DFT results

Calculations on B2 Hf1 Ta1 [P4/mmm, tetragonal] with TPSS yield an electronic density of states near the Fermi level (within about 0.4 eV) of 0.335 states/eV per atom.

With PW91, we obtain for V_Ga⁰ (next to 3 As and 1 Sb) in Al3 As5 Ga3 Sb1 [P3m1, trigonal] (48-atom cell, from the pure elements) (remark: doubtful: it includes the strain energy of another functional's geometry) a defect formation energy of 2.1 eV.

Calculations on Mg2OsH6 [Fm-3m] with DFT (PBE) (remark: doubtful: it includes the strain energy of another functional's geometry) yield a ΔH_f of -0.3 eV per atom.

Calculations on P_O (site 1 of 2) in Hf1 O8 Si2 Th1 [I4̄m2, tetragonal] (1 in 24) with DFT (PBEsol) yield a net spin magnetic moment per cell of 1 μB and a largest on-site spin moment of 0.259 μB.

With PET-OMat-S+D3(BJ) (machine-learned potential), we obtain for Pb substituting for Sb in a sheet of Bi4Sb2Te9 (1 in 4) an energy of substitution of -0.3 eV.

Calculations on the (010) face of β-NaFeO2-type LiInSe₂ (12.6 Å film) with DFT (PBEsol) yield an ionization potential of 6.1 eV.

Calculations on the (110) face of Be1 O2 Zn1 [I4̄2d, tetragonal] (6.1 Å film) with DFT (PBE) yield a surface energy γ of 1.0 J/m2.

Calculations on Ge1 Si14 Sn1 [R3, rhombohedral] with SevenNet-0 (machine-learned potential) yield an elastic stiffness coefficient c44 of 23.22 GPa, a max. Γ phonon freq. (computed cell) of 389.0 cm⁻¹ and an E_mix (ref. GeSi₇ and SnSi₇, both R3) of 2.312 meV atom⁻¹.

Calculations on a neutral In-on-Ga antisite (site 3 of 3) in InGa3S6 [R3] (30-atom cell, from the pure elements) with r2SCAN meta-GGA yield a defect formation energy of -0.1 eV.

With WC, we obtain for the (001) surface of CrB [Cmcm] (4.4 Å film) (remark: doubtful: it includes the strain energy of another functional's geometry) a surface energy γ of 4.4 J/m2.

Calculations on a neutral Mo vacancy in Mo2GaC MAX phase [P63/mmc] (32-atom cell) with r2SCAN meta-GGA yield an electronic density of states near the Fermi level (within about 0.4 eV) of 0.507 states/eV per atom.

Calculations on the (112̄0) face of C1 Ge1 Si1 Sn1 [R3m, rhombohedral] (3.7 Å film) with DFT (PBEsol) yield a mean NN distance of 2.008 Å, a film thickness measured between the outermost atomic centers of 2.913 Å and a smallest interatomic separation of 1.793 Å.

With DFT (PBEsol), we obtain for Co_Hf⁰ in Co1 Hf1 Ni1 Si2 [C2/m, monoclinic] (30-atom cell) an electronic density of states near the Fermi level (within about 0.4 eV) of 0.653 states/eV per atom, a DOS spin polarization near E_F of -3.44 %, a net spin magnetic moment per cell of 0.614 μB and a largest on-site spin moment of 0.573 μB.

Calculations on V_Zn⁰ in Mg1 Se2 Zn1 [P3m1, trigonal] (36-atom cell) with DFT-LDA (remark: doubtful: the moment doesn't fit the electron count, so bands are partly filled on this k-mesh) yield a net spin magnetic moment per cell of 1.499 μB and a largest on-site spin moment of 0.171 μB.

Calculations on cubic BaTiO₃ [Pm3̄m, cubic] with r2SCAN meta-GGA (remark: doubtful) yield a harmonic average of the effective mass of holes over crystal directions of 1.190 mₑ.

With DFT (PBEsol), we obtain for V_O⁰ in Nb1 O6 Sr2 Ti1 [Fm3̄m, cubic] (30-atom cell) an electronic density of states near the Fermi level (within about 0.4 eV) of 0.300 states/eV per atom.